| compound | case | functional | remark | out-of-plane IR intensity per cell [km/mol] |
|---|---|---|---|---|
| low-cristobalite SiO2(101) (single-silanol coverage: 4.9 nm⁻²) | band of the umbrella of CH3 bonded to N (4 modes per cell) at the reacting site after the step O-Mo(NMe2)3* → O-MoH(NMe2)2* + MeN=CH2 (earlier: Mo(NMe2)4 binds at O-H and loses NMe2 as HNMe2), cell area 1.6 nm² | rev-vdW-DF2 | not checked against measurements; the product may have lower forms | 2.1 |